Simulation summary

With strained cells' stresses (r²SCAN+rVV10), we obtain for Ag2 Cd1 Ge1 Te4 (space group I$\bar{4}$, #82) (temperature: 300, bands: hse06, carriers: electrons, doping: 19) a longitudinal elastic stiffness given to AMSET of 64 GPa.